Calculated properties

* trigonal hafnium zirconium cobalt silicide (HfZrCo₄Si₂) (#156): DFT (r2SCAN) cell volume per atom 12.9 Å3/atom
* tetragonal strontium bromide (SrBr₂) (#136), (210) slab: DFT (r2SCAN) (remark: perhaps lowered by a distortion) surface energy per unit area 0.23 J/m2
* rhombohedral rubidium titanium telluride (RbTiTe₂) (#166), double counting: fixed, bands: pbesol, kelvin: 600: PBEsol+DMFT at 600 K with a fixed double counting percentage of magnetic-ion-derived states at the poorer edge of the DMFT gap Eg, reported as 0 if Eg is zero or set by a wide band 0.00 %
* hexagonal lanthanum terbium titanium oxide (La₂TbTiO₆) (#189): r2SCAN+U (remark: 4f moments left out) largest atom-resolved magnetic moment 0.11 μB